{"formula": "SiCl₂I₂* → SiClI₂* + Cl* on the Si-terminated TaSi₂(101̄2) surface", "xc": "RPBE//rev-vdW-DF2", "remark": "not checked against measurements", "reaction energy (each species adsorbed separately) [eV]": -0.97}
{"formula": "free-standing (001) slab of polar orthorhombic (Pca21) ZrO₂ with 6 cation layers", "case": "polarization along c, 1 F⁻ adsorbed on the positive surface and 1 O replaced by F on the negative surface per 27 Å² cell", "xc": "HSE06 on r²SCAN+rVV10 geometries", "remark": "not checked against measurements; the k-mesh can miss a band edge", "electron affinity (from the bulk band edge, polarization's positive face) [eV]": 1.82, "electron affinity (from the bulk band edge, polarization's negative face) [eV]": 2.88}
{"formula": "CHNH(a) → CNH(a) + H(a) on the Al-terminated (001) face of θ-CuAl₂", "xc": "harmonic transition-state theory on optB88-vdW//rev-vdW-DF2", "remark": "the same calculation in rev-vdW-DF2 missed its lab check on barriers", "log10 of the forward rate constant in s⁻¹ (200 °C)": -1.8, "log10 of the forward rate constant in s⁻¹ (300 °C)": 0.8, "log10 of the forward rate constant in s⁻¹ (400 °C)": 2.6, "log10 of the backward rate constant in s⁻¹ (300 °C, per site at unit coverages)": 7.9}
{"formula": "anion dissociation (RhCl₄⁻ → RhCl₃⁻ + Cl, gas phase)", "xc": "ωB97M-V//ωB97X-D3(BJ)", "remark": "not checked against measurements; a ground state's spin is unsure", "dissociation energy at 0 K [eV]": 2.43}
{"formula": "Ga-substituted rutile TiO₂ (8-f.u. supercell, 2 Ga_Ti, 1 oxygen vacancy)", "case": "most stable arrangement found, (110)-oriented film, +2% in-plane biaxial strain, P1 symmetry, axes of the ideal rutile cell, a ≤ b", "xc": "DFT (LDA)", "remark": "not checked against measurements; for one orientation of the dopants; the cell is polar, so this may be a frozen ferroelectric's response; undoped rutile TiO2 comes out much too soft; includes local shifts around the defects", "ionic polarization from formal charges [μC/cm²]": 14.1}
{"formula": "oxygen vacancy in 3:1:1 amorphous In-Ga-Zn oxide (In:Ga:Zn cation ratio)", "case": "168-atom cell, configuration 5, Fermi energy at the conduction band edge, ½O₂ reference", "xc": "HISS", "remark": "a learned potential made the glass; not checked against measurements; corrected for the glass's own relaxation", "lowest formation energy plus long-range migration barrier (charge +2) [eV]": 4.18}
{"formula": "(111) surface of silicon with one H atop every top-layer Si atom", "case": "etch step (*Si)3SiH + HCl(g) → (*Si)2SiHCl + *SiH (HCl breaking the Si-Si back bond), 1.15 nm² surface cell", "xc": "rev-vdW-DF2//r²SCAN+rVV10", "remark": "r2SCAN+rVV10 missed its lab check on barriers", "activation barrier (from the adsorbed state) [eV]": 1.63, "transition-state energy (relative to the separated reactants) [eV]": 1.49, "reverse barrier [eV]": 1.47, "overall barrier (largest rise from any state to a later one) [eV]": 1.63}
{"formula": "TiN(111), with a full layer of O in the places of the next N, and H on one O in three", "case": "reaction O-H* + HfCl4 → O-HfCl3* + HCl at a full inhibitor layer of trimethoxy(propyl)silane (bound by Si(nPr)(OMe)3 + H* → SiC5H13O2* + CH4O; 1.8 per nm²), 1.62 nm² cell", "xc": "optB88-vdW//r²SCAN+rVV10", "remark": "not checked against measurements; an unconfirmed saddle", "transition-state energy (relative to the separated reactants) [eV]": 0.10, "activation barrier (from the adsorbed state) [eV]": 0.87, "shift of the transition-state energy by the inhibitor (inhibited less uninhibited surface, each at its best site) [eV]": 1.17}